DFT results

## SrCoAs2O7 (No. 14)
r²SCAN+U results
mean vibrational wavenumber of the Sr sublattice: 126 1/cm
mean vibrational wavenumber of the Co sublattice: 200 1/cm
mean vibrational wavenumber of the As sublattice: 327 1/cm
mean vibrational wavenumber of the O sublattice: 461 1/cm

## BaMg3GeN4 (No. 8)
r2SCAN results
n for E ∥ (θ = 33° from z, φ = 180° from x): 2.335
n for E ∥ (θ = 57° from z, φ = 0° from x): 2.368
nb: 2.387

## Cs2PtTeO6 (No. 164)
r2SCAN results
vibrational Helmholtz energy A_vib at 50 K: 59 meV/atom
vibrational Helmholtz energy A_vib at 100 K: 55 meV/atom
vibrational Helmholtz energy A_vib at 200 K: 38 meV/atom
vibrational Helmholtz energy A_vib at 298 K: 14 meV/atom
vibrational Helmholtz energy A_vib at 600 K: -97 meV/atom
vibrational Helmholtz energy A_vib at 1000 K: -299 meV/atom

## SrPtGe (No. 198)
r2SCAN results
resistivity temperature coefficient α at 300 K: 0.35 % per K
volume resistivity at 77 K: 5.6 μΩ cm
resistivity of a 8 nm nanowire along the most favorable of the three axes at 300 K: 65 μΩ cm
current-weighted MFP at 300 K: 15 nm
Drude lifetime τD at T = 300 K: 23 fs
electron thermal conductivity ke at 300 K (WF law): 25 W/(m·K)